Computed values

compound	symmetry	system	theory	defect formation enthalpy ΔH_f [eV]
Mo4S4SeTe3	Pm	neutral vacancy on the Te sublattice (site 3 of 3), 24-atom supercell, elemental reference states	PBE+D3(BJ)	2.4
CuAu-ordered AlInAs2	P-4m2	neutral interstitial Al, (001) biaxial strain ε = +2.4% (indexed on the ordered crystal's axes), 32 atoms per cell, elemental reference states	MACE-MPA-0+D3(BJ) (machine-learned potential)	1.8